LiCrSiO4 (P4122) (element: Li, temperature: 1000, vacancies: 4) was studied in PET-OMat corrected by r2SCAN+U, by classical dynamics, where its log10 partial ionic conductivity of lithium at 1000 K with 4% of Li sites unoccupied (DFT-corrected force-field MD, value or upper bound) equals -1.19 S/cm and its activation energy for Li diffusion with 4% Li vacancies from MD with a DFT-corrected potential equals 0.35 eV.